Simulation summary

## amorphous SiO2 with 4.1 OH per nm², C atom (in C7H20NSi, which has no bond to the surface; bonded to 3 H and C; one of 2 alike) of reacted SiMe3(NEt2) (turned into C7H20NSi (with H from the slab, with no bond to the surface)), coverage 0.69 per nm²
PBEsol ΔSCF on r2SCAN+rVV10 geometries results
remark: its lab check passed, but had no case like this; one small patch, and a learned potential made the glass; the surface is metastable, as it has a lower form; other products may be lower
core-level C 1s binding energy (from the vacuum level of the adsorbate-free surface, calibrated to one measured line): 291.00 eV